We ran vdW-DF-cx on SnMoS<sub>4</sub> (space group Cm, monoclinic) (in the unit cell of SnMoSe<sub>4</sub>) and found that its DOS within ~0.2 eV of E<sub>F</sub> is 0.344 states/eV per atom.
We ran r²SCAN on Pt5LiAg2 (space group I4/mmm) (+3% biaxial strain in the (001) plane, other dimensions held) and found that its DOS within ~0.2 eV of E<sub>F</sub> is 0.624 states/eV per atom and its avg. in-plane stress (+ = tension) is 10.47 GPa.
We ran HSE06 on AgBaOH (space group P4/nmm) and found that its DOS within ~0.2 eV of E<sub>F</sub> is 0.040 states/eV per atom.
When La<sub>4</sub>As<sub>2</sub>SSe<sub>2</sub> (space group C2/m, monoclinic) (under uniaxial strain of +2% in the [010] direction) is calculated with PBEsol, the DOS within ~0.2 eV of E<sub>F</sub> is 0.373 states/eV per atom, the strain energy per atom is 2.209 meV per atom and the axial stress under uniaxial loading (tensile positive) is 1.332 GPa.
When CeHI<sub>2</sub> (space group P6<sub>3</sub>/mmc, hexagonal) is calculated with r2SCAN+D3(BJ), the DOS within ~0.2 eV of E<sub>F</sub> is 2.893 states/eV per atom, the spin polarization near E<sub>F</sub> is 100 % and the largest local magnetic moment (spin contribution) is 0.929 Bohr magnetons.
We ran PBEsol on SrMg<sub>2</sub>Hg<sub>6</sub> (space group Immm, orthorhombic) ((001) plane strained biaxially by +1.2%) and found that its DOS within ~0.2 eV of E<sub>F</sub> is 0.374 states/eV per atom, its strain energy per atom is 1.004 meV per atom and its avg. in-plane stress (+ = tension) is 0.552 GPa.
We ran optB88-vdW on In<sub>4</sub>GaN<sub>4</sub>Sb (space group R3m, rhombohedral) and found that its DOS within ~0.2 eV of E<sub>F</sub> is 0.142 states/eV per atom.
We ran r²SCAN on Co5Fe (space group Cmmm) and found that its DOS within ~0.2 eV of E<sub>F</sub> is 0.612 states/eV per atom, its spin polarization near E<sub>F</sub> is -55.75 % and its largest local magnetic moment (spin contribution) is 2.957 Bohr magnetons.
We ran WC on RuCuPtAl (space group F-43m) (remark: doubtful) and found that its DOS within ~0.2 eV of E<sub>F</sub> is 1.328 states/eV per atom and its largest local magnetic moment (spin contribution) is 0.000 Bohr magnetons.
We ran GAM on CaPdGa<sub>2</sub>Ge (space group I4mm, tetragonal) and found that its DOS within ~0.2 eV of E<sub>F</sub> is 0.268 states/eV per atom.
We ran AM05 on CoAgAl<sub>2</sub> (space group Fm-3m, cubic) (under 10 GPa) and found that its DOS within ~0.2 eV of E<sub>F</sub> is 0.533 states/eV per atom and its average electron speed at the Fermi level is 5.533 10⁵ m/s.
When Cu<sub>5</sub>Si (space group C2/m, monoclinic) is calculated with WC, the DOS within ~0.2 eV of E<sub>F</sub> is 0.284 states/eV per atom.